TaHf2VC4 (R-3m), (11-20) slab, 6.3 Å thick by DFT (r2SCAN) => vacuum work function 3.5 eV
Ag4AlGa (Pmc21) by DFT-PBEsol => calculated Eg 0.0 eV
Zn8S2TeSe5 (Pm) by evGW@r2SCAN => calculated Eg 2.4 eV
Cd2HgZn2Te5 (Cm), Al substituting for Cd (site 1 of 2), 1 in 6 by hybrid DFT (HSE06) => calculated gap between the highest occupied and lowest unoccupied levels 0.000 eV
Sr3LaFe4O12 (Im-3m), neutral N interstitial, 40-atom cell by DFT-PBEsol (remark: doubtful) => total magnetic moment per cell 24.96 μB
GaBi3O6 (P21/c), (001) slab, 12.2 Å thick by DFT (LDA) (remark: doubtful: the cells may differ in a second way, such as a distortion that only some of them made, so their differences needn't come from the stated change) => ionisation energy 4.8 eV
Ir3Cu4Al3 (P2/m) by DFT-PBEsol => DOS within ~0.2 eV of EF 0.475 states/eV per atom, polycrystalline shear modulus in the Voigt-Reuss-Hill approximation 60.10 GPa, Hill-averaged Young's modulus 162.3 GPa, Hill-averaged Poisson ratio 0.350, polycrystalline longitudinal sound velocity 4.816 km s⁻¹, S-wave velocity of the polycrystalline material 2.311 km s⁻¹
Zn2CuMgSe4 (I-42m), (100) slab, 5.6 Å thick by DFT (r2SCAN) => surface formation energy 1.0 J m-2